Calculated properties

Formula & Symmetry & Functional & Cell volume per atom [Å³/atom] \\
\hline
Cm2TeS2 & P-3m1 & r²SCAN+rVV10 & 27.6 \\
Pd2Pt4Cu & C2/m & DFT (r2SCAN) & 14.7 \\
C$_{20}$H$_{13}$Cl$_{2}$N$_{3}$ & P$\bar{1}$, No. 2 & r²SCAN+rVV10 & 10.4 \\
C$_{10}$H$_{16}$B$_{2}$Cl$_{6}$P$_{2}$ & Cmc2$_{1}$, No. 36 & r²SCAN+rVV10 & 12.9 \\
CeHTe & P6$_{3}$/mmc, No. 194 & DFT (r2SCAN) & 22.2 \\
Cu$_{2}$NbGe & P4/mmm, No. 123 & DFT (r2SCAN) & 14.1 \\
Ba2Al2Ge3 & C2/m & DFT (r2SCAN) & 27.7 \\
La$_{5}$Rh$_{2}$Bi & I4/mcm, No. 140 & DFT (r2SCAN) & 29.6 \\
FeRuSb$_{6}$ & C2/m, No. 12 & r²SCAN+rVV10 & 24.9 \\
Y$_{3}$Se$_{4}$ & C2/m, No. 12 & r²SCAN+rVV10 & 26.9 \\
PtAu$_{7}$ & Fm$\bar{3}$m, No. 225 & DFT (r2SCAN) & 17.2 \\
Ni8SbP2 & C2/m & DFT (r2SCAN) & 11.8 \\
RbTlAgCl$_{3}$ & P2$_{1}$/m, No. 11 & r²SCAN+rVV10 & 31.4 \\
CaEuAu2Bi2 & P3m1 & r²SCAN+rVV10 & 26.3 \\
Y2RhSnSi & C2/m & DFT (r2SCAN) & 21.8 \\
MgNiSi$_{3}$ & Cmmm, No. 65 & DFT (r2SCAN) & 15.3 \\